Simulation summary

At the transition-state theory on HSE06-D3(BJ)//r2SCAN+rVV10 level, the etch step (*Si)2GeCl2 + HCl(g) → (*Si)GeCl3 + *SiH (HCl breaking the Ge-Si back bond; once the site has reacted with 1 Cl2; Ge in place of the reacting Si atom) on dimer-reconstructed Si(100)-(2×1) surface with each dimer atom capped by one Cl (1.18 nm² slab cell) (remark: r2SCAN+rVV10 missed its lab check on barriers; a lower path may exist; includes the strain of a crowded layer) shows a log10 of the rate of crossing the barrier in s⁻¹ (from the gas at 1 Torr, per free site, 25 °C) of -21.5, a log10 of the rate of crossing the barrier in s⁻¹ (from the gas at 1 Torr, per free site, 250 °C) of -11.2, a log10 of the rate of crossing the barrier in s⁻¹ (from the gas at 1 Torr, per free site, 600 °C) of -5.6, a log10 of the rate constant of crossing the barrier in s⁻¹ (from the adsorbed state, 25 °C) of -16.9, a log10 of the rate constant of crossing the barrier in s⁻¹ (from the adsorbed state, 250 °C) of -4.9 and a log10 of the rate constant of crossing the barrier in s⁻¹ (from the adsorbed state, 600 °C) of 1.4. According to transition-state theory on HSE06-D3(BJ)//r2SCAN+rVV10, the etch step (*O)3Si(OH) + HF(g) → (*O)2SiF(OH) + *OH (HF breaking the Si-O back bond) on amorphous SiO2 surface bearing 1.4 free OH groups per square nanometer (reaction site: Si, initial bonds to O: 1.62, 1.63, 1.65 and 1.66 Å, bond broken: 1.66 Å, cell area: 1.45 nm²) (remark: r2SCAN+rVV10 missed its lab check on barriers; one patch of a glass that a learned potential made; one site of one small amorphous model; the surface is metastable, as it has a lower form) has a log10 of the rate of crossing the barrier in s⁻¹ (from the gas at 1 Torr, per free site, 25 °C) of -4.5, a log10 of the rate of crossing the barrier in s⁻¹ (from the gas at 1 Torr, per free site, 250 °C) of -1.6, a log10 of the rate of crossing the barrier in s⁻¹ (from the gas at 1 Torr, per free site, 600 °C) of 0.1, a log10 of the rate constant of crossing the barrier in s⁻¹ (from the adsorbed state, 25 °C) of -0.5, a log10 of the rate constant of crossing the barrier in s⁻¹ (from the adsorbed state, 250 °C) of 4.8 and a log10 of the rate constant of crossing the barrier in s⁻¹ (from the adsorbed state, 600 °C) of 7.6.